Computed values

transition-state theory on r2SCAN+rVV10 predicts that the reaction [C4H9S]* + MoO2Br2 → Br* + [C4H9S]MoO2Br* at a full inhibitor layer of butanethiol (bound by BuSH → C4H9S* + ½ H2; 5.6 per nm²), less one molecule per cell, on clean TiN(100) (1.78 nm² cell, gas at 10 Pa) (remark: not checked against measurements; a higher saddle may lie on the way; from a constrained structure, not a true saddle; in the adsorbed product the ligand only bridges to the surface; other bonds change too; the reference layer relaxed to a lower form; the top is only an upper limit; the top may be a constrained point on the way into the layer; the top of the way in, as none of the reaction's own was located; with estimated vibrations) has a log10 of the backward rate constant (s⁻¹) at 400 °C of -2.0.
transition-state theory on optB88-vdW//r2SCAN+rVV10 predicts that the reaction Ru(dmpd)2 → C14H21Ru* + H* (by C-H scission; Ru(dmpd)2 = bis(2,4-dimethylpentadienyl)ruthenium) at a full inhibitor layer of butanethiol (bound by BuSH → C4H9S* + ½ H2; 6.1 per nm²), less one molecule per cell, on bare Cu(111) (1.48 nm² cell, gas at 10 Pa) (remark: not checked against measurements; a higher saddle may lie on the way; a product has no bond to the surface, and might desorb; a surface atom is drawn up, over an unknown barrier; an unconfirmed saddle; with estimated vibrations) has a log10 of the backward rate constant (s⁻¹) at 250 °C of -1.2.